Simulation summary

[GFN1-xTB (tight binding)] tetragonal Cu2ZnBr4 (space group I-42m): V/N = 27.3 Å^3/atom